Computed values

Calculations on Mg3ZnO4 (space group Pm-3m) with NEVPT2 yield an E(³T_2) of Ni²⁺ of 1.12 eV, a position of the ³A_2(³F) → ³T_1(³F) band of Ni²⁺ of 1.89 eV and a ligand-field excitation energy to the ³T_1(P) state of nickel(II) of 3.45 eV.
With r2SCAN, we obtain for the neutral V_Ba defect in BaPtSn (space group P213) a total magnetic moment change ΔM upon vacancy formation of 0.00 μ_B.
Calculations on Bi7Ge8IrTe20 (space group P3m1) (spin-restricted) with r2SCAN+D4 yield a crystallographic density D_x of 7.16 g cm⁻³.
Calculations on the neutral V_Se defect in Y2SiSe (space group R-3m) with r2SCAN+rVV10 yield a total magnetic moment change ΔM upon vacancy formation of 0.00 μ_B.
With OFR2, we obtain for V3CrC (space group C2/m) a formation enthalpy of -0.30 eV/atom.
Calculations on Ag3GeO4 (space group C2) with TASK yield a calculated electronic band gap of 0.00 eV.
With r2SCAN0, we obtain for Cs24Pr7AlO24 (space group Cm) a crystallographic density D_x of 4.94 g cm⁻³ and an energy relative to competing phases of 70 meV per atom.
With r2SCAN+rVV10, we obtain for AuInBi (space group R-3m) a compression modulus of 61 GPa.